Simulation summary

compound & space group & case & theory & remark & result & experiment \\
\hline
trigonal tellurium & P3$_1$21 & Br$_{\mathrm{Te}}$ defect, 1-in-27 replacement & PBE+D3(BJ) & doubtful & c lattice constant 6.048 Å & - \\
rhombohedral KNbO3 & R3m & Cl substituting for O, 4.76% Cl & DFT-PBE & - & c lattice constant 7.111 Å; mean distance between the dopant and the closest atom 2.549 Å; atomic volume change ΔΩ/Ω$_0$ 3.050 % & - \\
ScHF2 & P4/mmm & O substituting for F, 25% O & DFT-PBEsol & doubtful & c lattice constant 3.747 Å & - \\
Sr$_2$RbCsCl$_6$ & Amm2 & - & DFT-PBE & doubtful & c lattice constant 14.63 Å & - \\
ordered GaP$_{0.5}$As$_{0.5}$ & R3m & S$_{\mathrm{As}}$ defect (site 2 of 2), 1-in-8 replacement & DFT (LDA) & doubtful & c lattice constant 38.04 Å & - \\
SrCaF4 & R-3m & In substituting for Ca, under -1.5% of biaxial strain in the (0001) plane ({111} on the underlying cubic axes), 1 in 4 & DFT-PBEsol & doubtful & c lattice constant 19.75 Å & - \\
SnSi4Ge5 & Cm & Bi substituting for Ge (site 5 of 5), 1 in 15 & DFT-PBEsol & doubtful & c lattice constant 9.844 Å & - \\
HfTi3O8 & P-4m2 & - & DFT-PBE & doubtful & c lattice constant 10.52 Å & - \\
lead(IV) fluoride & I4/mmm & - & r²SCAN+D3(BJ) & doubtful & c lattice constant 7.840 Å & a = 4.247, c = 8.028 Å \\
GaAl & R-3m & - & DFT-PBEsol & doubtful & c lattice constant 13.92 Å; mean nearest-neighbour (NN) spacing 2.856 Å & - \\
TiFe6Ge6 & P6/mmm & Si substituting for Ge (site 1 of 3), 16.7% Si & DFT-PBE & - & c lattice constant 8.031 Å; mean distance between the dopant and its 8 nearest neighbours 2.587 Å & - \\
aluminium antimonide & I$\bar{4}$m2 & -1.5% biaxial strain in the (001) plane & DFT (LDA) & doubtful & c lattice constant 6.223 Å & - \\
CdCl2 & R-3m & Sb substituting for Cd, 25% Sb & PBE+D3(BJ) & - & c lattice constant 17.26 Å; mean distance between the dopant and its 6 nearest neighbours 2.878 Å; atomic volume change ΔΩ/Ω$_0$ 5.885 % & - \\
KBi2 & I41/amd & Sr substituting for K, under +3.6% of biaxial strain in the (001) plane, 12.5% Sr & DFT-PBEsol & doubtful: the k-mesh, or the interpolation on it, may be too coarse & c lattice constant 9.005 Å; mean distance between the dopant and its 16 nearest neighbours 3.978 Å; atomic volume change ΔΩ/Ω$_0$ 0.038 % & - \\
TiHfSe4 & P-3m1 & - & rev-vdW-DF2 & doubtful & c lattice constant 12.11 Å & - \\
Cu2Sb-type dimanganese antimonide & - & Sn$_{\mathrm{Sb}}$ defect, 1-in-8 replacement & DFT-r2SCAN & not the ground state; doubtful: two programs disagree under PBEsol & c lattice constant 6.807 Å; atomic volume change ΔΩ/Ω$_0$ -0.020 % & - \\
PtPdSe$_2$S$_2$ & P$\bar{1}$ & - & DFT-PBEsol & doubtful & c lattice constant 7.880 Å & - \\
Al2O3 & R3m & N substituting for O (site 2 of 3), under -2% of biaxial strain in the (0001) plane, 8.33% N & DFT-PBE & doubtful & c lattice constant 18.05 Å; mean distance between the dopant and its 4 nearest neighbours 2.036 Å; atomic volume change ΔΩ/Ω$_0$ 2.271 % & - \\
GaInBi$_2$O$_6$ & R3 & Cd$_{\mathrm{Bi}}$ defect (3-fold site), 1-in-6 replacement & DFT-PBE & doubtful & c lattice constant 14.93 Å & - \\
NbMoTe$_4$ & P$\bar{6}$m2 & - & rev-vdW-DF2 & doubtful & c lattice constant 13.80 Å & - \\
CuPt-type GaAs$_{0.5}$Sb$_{0.5}$ & - & Te$_{\mathrm{Sb}}$ defect, 1-in-7 replacement & DFT-PBEsol & doubtful & c lattice constant 20.51 Å & - \\
SnSSe & P63mc & Sb substituting for Se, under +1.6% of biaxial strain in the (0001) plane (on the ordered crystal's own axes), 25% Sb & PBE+D3(BJ) & doubtful & c lattice constant 11.60 Å & - \\
tetragonal barium metatitanate & - & - & DFT-PBE & doubtful & c lattice constant 4.182 Å & a = 3.994, c = 4.022 Å (tetragonal, polycrystal, X-ray diffraction) \\
Hf$_2$P$_2$S & P$\bar{3}$m1 & - & DFT-PBE & - & c lattice constant 7.260 Å & - \\
indium monoantimonide & I$\bar{4}$m2 & Sn$_{\mathrm{In}}$ defect, 25% Sn doping, +1% biaxial strain in the (001) plane & DFT-PBEsol & doubtful & c lattice constant 6.608 Å & - \\
BaSnF4 & P4/nmm & - & r²SCAN+D3(BJ) & doubtful & c lattice constant 10.82 Å & c = 11.289 Å (powder, X-ray diffraction) \\
BaPCl & Cc & S substituting for Cl, under -3% of biaxial strain in the (001) plane (on the ordered crystal's own axes), 25% S & DFT-PBEsol & doubtful & c lattice constant 9.289 Å & - \\
RbO$_3$Cl & R3m & - & DFT-PBE & doubtful & c lattice constant 9.224 Å & a = 6.089, c = 8.174 Å \\
GaS & R-3m & Pb substituting for Ga, 1 in 14 & PBE+D3(BJ) & doubtful & c lattice constant 23.24 Å; atomic volume change ΔΩ/Ω$_0$ 3.207 % & - \\
beta-tungsten silicide & - & N$_{\mathrm{Si}}$ defect, 16.7% N doping & DFT-r2SCAN & - & c lattice constant 6.516 Å; mean distance between the dopant and its 10 nearest neighbours 2.576 Å; atomic volume change ΔΩ/Ω$_0$ -1.775 % & - \\
Mg3Sb2 & P-3m1 & Ga substituting for Mg (7-fold site), 1 in 27 & DFT-r2SCAN & doubtful & c lattice constant 7.217 Å & - \\
CdZnGeSiO$_6$ & R3 & - & DFT-PBE & doubtful & c lattice constant 14.76 Å; average distance from Zn to its 3 nearest neighbors 1.987 Å & - \\